First-principles data

crystal & system & method & remark & Bader charge of the reacting Si atom at the transition state [e] & Bader charge of the reacting O atom at the transition state [e] & Bader charge of the reacting Hf atom at the transition state [e] & Bader charge of the reacting N atom at the transition state [e] \\
\hline
amorphous SiO2 with 4.1 Si-CH3 groups/nm² & reaction Hf(NEtMe)4 → Hf(NEtMe)3* + NEtMe* (opening one of the surface's Si-O bonds; Hf(NEtMe)4 = tetrakis(ethylmethylamido)hafnium), 1.45 nm² cell & r2SCAN+rVV10 & one patch of a glass that a learned potential made; the saddle covers only part of the step; the slab may have a lower form & 3.18 & -1.59 & 2.47 & -1.42 \\